Calculated properties

Within r2SCAN, rhombohedral K₂ZrN₆H₁₂ [R3̄c] is found to have a modulus of hydrostatic compression of 24.5 GPa.
orthorhombic ZnY₂BaO₅ [Pnma] was studied in r2SCAN, where its modulus of hydrostatic compression equals 137 GPa.